Simulation summary

B2GP-PLYP-D3(BJ)//ωB97X-D3(BJ) run on the gas-phase dissociation GeClI → GeCl + I (remark: not checked against measurements) finished: BDE at 0 K = 2.80 eV
DFT (PBEsol) run on iridium monosilicide (Pnma), randomly distributed Ir vacancies, 12.0 per 100 lattice sites, or 24% of the Ir sites (remark: a cell changed shape, which a film might not allow) finished: calculated density = 11.0 g cm⁻³, volume dilatation referred to a perfect lattice of as many sites (uncertain by no less than 0.5 percentage points) = -6.2 %